[r2SCAN+rVV10] amorphous Zr64Y36 oxynitride with 20% N (remark: a learned potential made the glass): mean Born charge (N) = -3.21 e, mean Born charge (O) = -2.62 e, mean Born charge (Y) = 3.88 e, mean Born charge (Zr) = 4.89 e
[DFT-r2SCAN] amorphous Hf2Si2O5N2, Al on Si's site, mean over sites, Fermi level at the valence band's top, against fcc Al and Si (remark: the same calculation in HSE06 failed its lab check in oxides; a learned potential made the glass): formation energy (charge 0) = 1.25 eV, formation energy (charge -1) = 1.70 eV
[r2SCAN+rVV10] non-crystalline ITO (In:Sn = 73:27) (remark: a learned potential made the glass): mean Born charge (In) = 3.31 e, mean Born charge (O) = -2.13 e, mean Born charge (Sn) = 4.00 e
[r2SCAN+rVV10] non-crystalline SiBaON (35.7 at.% Si, 2.7 at.% Ba, 37 at.% O and 24.7 at.% N) (remark: a learned potential made the glass): density = 2.87 g/cm³